DFT results

r2SCAN+rVV10 run on K3NbTe4 (I-43m), (100) surface finished: surface energy = 0.27 J/m²
r2SCAN meta-GGA run on ordered NiGe0.125Si0.875 (P-1), (01-1) surface, no spin finished: surface energy = 1.84 J/m²
r2SCAN meta-GGA run on Pd4La3 (R-3), (3-2-12) surface finished: surface energy = 0.98 J/m²
r2SCAN meta-GGA run on AlCo2Fe2 (I4/mmm), (105) surface finished: surface energy = 2.84 J/m²
r2SCAN meta-GGA run on ordered SnSe0.75S0.25 (R3m), (11-20) surface (remark: perhaps lowered by a distortion) finished: surface energy = 0.12 J/m²
r2SCAN+rVV10 run on Ti2PbO6 (Pbcn), (311) surface finished: surface energy = 1.22 J/m²
r2SCAN meta-GGA run on SnTi3Y4O14 (R-3m), (10-17) surface finished: surface energy = 1.28 J/m²
r2SCAN meta-GGA run on Y4GeN3 (P63/mmc), (20-23) surface finished: surface energy = 1.55 J/m²